First-principles data

[r²SCAN] Y4GeO8 (space group Pnma), (110) surface, ending in YO over O: surface energy γ = 1.49 J m-2
[r²SCAN] Sr2Pd (001) surface (space group Pnma), terminated by Sr over Pd, Sr and Sr: surface energy γ = 0.38 J m-2